Computed values

[r2SCAN] GaZnSr [Imm2], neutral Sr-site vacancy (16-fold site), 24-atom cell, μ_i = μ_i(pure element): E_f = 2.3 eV